AlIn3Se6 (R3), -0.75% biaxial strain parallel to (0001)
functional: r2SCAN+SOC
calculated smallest direct gap: 0.340 eV

CaCoGaLa (F-43m)
functional: PBEsol+DMFT
remark: not the ground state
max. long-lived d moment (PM state): 1.622 Bohr magnetons
maximum instantaneous local moment of a d shell: 1.852 Bohr magnetons

CuIn (P63/mmc), at 20 GPa
functional: r2SCAN+SOC
V/N: 15.8 A^3/atom

AgInZr2 (Cmmm), lattice parameters set to Zr2ZnIn values
functional: HSEsol+SOC
DOS within ~0.2 eV of E_F: 0.752 states/eV per atom
avg. Fermi velocity v_F: 4.550 10⁵ m/s